We ran r²SCAN on alpha-HfF4 and found that its shear modulus is 63.8 GPa, its Young's modulus is 161 GPa, its Poisson ratio is 0.26, its density is 7.11 g/cm³, its hydrostatic bulk modulus is 114 GPa and its universal anisotropy index is 2.9. Measurements on HfF4 (monoclinic, C2/c) find a density of 7.13 g/cm³.

We ran r2SCAN+rVV10 on triclinic VCl5 (P-1) and found that its shear modulus is 8.1 GPa, its Young's modulus is 20.6 GPa, its Poisson ratio is 0.27, its density is 2.69 g/cm³, its hydrostatic bulk modulus is 14.9 GPa and its universal anisotropy index is 0.52.

We ran r²SCAN on tetragonal Al4Ru3Fe (I4/mmm) and found that its shear modulus is 107 GPa, its Young's modulus is 271 GPa, its Poisson ratio is 0.27, its density is 7.35 g/cm³, its hydrostatic bulk modulus is 195 GPa and its universal anisotropy index is 0.13.

We ran r²SCAN on orthorhombic GaTa2Zr (Cmcm) and found that its shear modulus is 57.5 GPa, its Young's modulus is 153 GPa, its Poisson ratio is 0.33, its density is 11.6 g/cm³, its hydrostatic bulk modulus is 151 GPa and its universal anisotropy index is 1.8.

We ran r²SCAN on hexagonal Ag5Ca (P6/mmm) and found that its shear modulus is 28.6 GPa, its Young's modulus is 76.4 GPa, its Poisson ratio is 0.33, its density is 7.72 g/cm³, its hydrostatic bulk modulus is 75.9 GPa and its universal anisotropy index is 0.10.

We ran r²SCAN on hexagonal AlIn3Y5 (P63/mcm) and found that its shear modulus is 35.2 GPa, its Young's modulus is 88.1 GPa, its Poisson ratio is 0.25, its density is 5.54 g/cm³, its hydrostatic bulk modulus is 58.2 GPa and its universal anisotropy index is 0.08.

When orthorhombic AlCuPd (Cmcm) is calculated with r²SCAN, the shear modulus is 58.0 GPa, the Young's modulus is 156 GPa, the Poisson ratio is 0.34, the density is 8.19 g/cm³, the hydrostatic bulk modulus is 165 GPa and the universal anisotropy index is 2.4.

We ran r²SCAN on Eu(OH)Cl (P63mc) and found that its shear modulus is 18.5 GPa, its Young's modulus is 48.4 GPa, its Poisson ratio is 0.31, its density is 4.72 g/cm³, its hydrostatic bulk modulus is 41.2 GPa and its universal anisotropy index is 0.08.

When trigonal Ba2P (P-3m1) is calculated with r2SCAN+rVV10, the shear modulus is 4.5 GPa, the Young's modulus is 12.3 GPa, the Poisson ratio is 0.35, the density is 3.37 g/cm³, the hydrostatic bulk modulus is 13.4 GPa and the universal anisotropy index is 18.

We ran r²SCAN on monoclinic Al2Ge2O7 (C2/m) and found that its shear modulus is 74.8 GPa, its Young's modulus is 198 GPa, its Poisson ratio is 0.32, its density is 4.40 g/cm³, its hydrostatic bulk modulus is 184 GPa and its universal anisotropy index is 0.85.

When D022 Al3Nb is calculated with r²SCAN, the shear modulus is 115 GPa, the Young's modulus is 269 GPa, the Poisson ratio is 0.17, the density is 4.58 g/cm³, the hydrostatic bulk modulus is 136 GPa and the universal anisotropy index is 0.19. In the lab, Al3Nb (DO22, I4/mmm) shows a density of 4.5 g/cm³ (approximate).

When tetragonal AlGaMn2 (P4/mmm) is calculated with r²SCAN, the shear modulus is 74.8 GPa, the Young's modulus is 180 GPa, the Poisson ratio is 0.20, the density is 6.14 g/cm³, the hydrostatic bulk modulus is 100 GPa and the universal anisotropy index is 0.79.